Q: What does optB86b-vdW give for V2C (Pnma)?
A: The reflectance at 589 nm is 57.40 %, the 589 nm refractive index is 4.032, the Im(ñ) at 589 nm is 3.541, the 193 nm refractive index is 1.599 and the Im(ñ) at 193 nm is 2.684.